DFT results

LAK on r²SCAN geometries predicts that a Ga atom (bonded to 4 O; 3.21 Å from the defect) at interstitial H (charge -1; as H on metal; nearest metals Ga at 1.7 Å, Zn at 1.9 Å, Ga at 2.4 Å, Ga at 2.6 Å and Ga at 3.2 Å) in a-InGaZnO4 model prepared by cooling at 3 K/ps (remark: such values missed their lab check; a learned potential made the glass; usually not the lowest form at this charge) has a ⁷¹Ga quadrupole coupling C_Q (eQV_zz/h) of 18.2 MHz.